Calculated properties

According to PET-OMat-S (machine-learned potential), ordered Si0.5Ge0.5 in P-6m2 has a mean phonon thermal conductivity κ_ph at a temperature of 300 K of 35.90 W/(m K), a κ_ph(300 K) perpendicular to the c axis of 43.86 W/(m K), a lattice thermal conductivity κ_L along c at 300 K of 19.99 W/(m K) and an orientation-averaged phonon thermal conductivity at 300 K for isotopically pure material of 39.32 W/(m K).
According to PBEsol, AlSb (at 2 GPa) has a mean phonon thermal conductivity κ_ph at a temperature of 300 K of 40.50 W/(m K) and an orientation-averaged phonon thermal conductivity at 300 K for isotopically pure material of 41.41 W/(m K). Experimentally, AlSb (zincblende, F-43m) at ambient pressure has a thermal conductivity of 0.56 W/(cm K) (polycrystal, 300 K, large grain).